Calculated properties

Within GGA-PBEsol, the (10-10) surface of Ti3Co2Al3 [P-62m] (11.6 Å film) is found to have a work function of 4.06 eV.
Within r²SCAN, intermetallic Ru₃Ir [P-6m2] is found to have a density of states within about 0.4 eV of the Fermi level of 0.808 states/eV per atom.
The (101) facet of intermetallic BaMn₂Bi₂ [I4/mmm] (8.6 Å film) was studied in HSE (remark: not the ground state), where its density of states within about 0.2 eV of the Fermi level equals 0.206 states/eV per atom, its spin polarisation near the Fermi level equals -14.15 % and its largest spin moment on one atom equals 4.461 μB.
Neutral Hᵢ in niobium titanium carbide (NbTi₂C₃) [P-3m1] (24-atom cell) was studied in BLYP, where its density of states within about 0.4 eV of the Fermi level equals 0.283 states/eV per atom.